First-principles data

diamond cubic Si [Fd-3m], Co on Si's site by DD-RSH-CAM (remark: this charge state isn't settled) -> distance from the Co atom to its nearest neighbour, Si (charge +1) 2.41 Å, displacement of the Co atom from the lattice site (charge +1) 0.03 Å, distance from the Co atom to its nearest neighbour, Si (charge 0) 2.41 Å, displacement of the Co atom from the lattice site (charge 0) 0.01 Å, distance from the Co atom to its nearest neighbour, Si (charge -1) 2.37 Å, displacement of the Co atom from the lattice site (charge -1) 0.01 Å
FeSi-type RuSi [P213], interstitial Co by r²SCAN -> distance from the Co atom to its nearest neighbour, Si (charge +1) 2.05 Å, distance from the Co atom to its nearest neighbour, Si (charge -1) 2.04 Å